{"formula": "cyclo[C(C(C)(CH2))CHCHC(CH2)CHCH](ads) + O(ads) → cyclo[C(C(C)(CH))CHCHC(CH2)CHCH](ads) + OH(ads) on Ru(0001)", "xc": "rev-vdW-DF2", "remark": "this method missed its lab check", "activation barrier from the separately adsorbed reactants [eV]": 1.72}
{"formula": "cyclo[C(CH2CH2)CHCHCHCH](ads) + O(ads) → cyclo[C(CHCH2)CHCHCHCH](ads) + OH(ads) on Mo(110)", "xc": "optB88-vdW//rev-vdW-DF2", "remark": "the same calculation in rev-vdW-DF2 missed its lab check", "activation barrier from the separately adsorbed reactants [eV]": 1.26}